gaseous Ge(tBu)Cl3 (name: (tert-butyl)trichlorogermane) was studied in binary-encounter-Bethe (BEB) theory on Hartree-Fock orbitals with an ωB97M-V threshold (remark: this method missed its lab check), where its peak total electron-impact ionization cross section equals 21.7 Å².

gaseous Hnacnac (name: N,N'-dimethyl-2,4-pentanediimine (enamine)) was studied in binary-encounter-Bethe (BEB) theory on G0W0 levels//ωB97X-D3(BJ) (remark: this method missed its lab check), where its peak total electron-impact ionization cross section equals 24.7 Å².

Within binary-encounter-Bethe (BEB) theory on G0W0 levels//ωB97X-D3(BJ), gaseous MnCp(NH2) (name: amido(cyclopentadienyl)manganese) (remark: not checked against measurements) is found to have a peak total electron-impact ionization cross section of 18.9 Å² and an electron energy at the peak of the ionization cross section of 76 eV.

Within binary-encounter-Bethe (BEB) theory on G0W0 levels//ωB97X-D3(BJ), gaseous Fe(CO)(NO) (name: carbonyl(nitrosyl)iron) (remark: not checked against measurements; spin-contaminated) is found to have a peak total electron-impact ionization cross section of 10.7 Å² and an electron energy at the peak of the ionization cross section of 98 eV.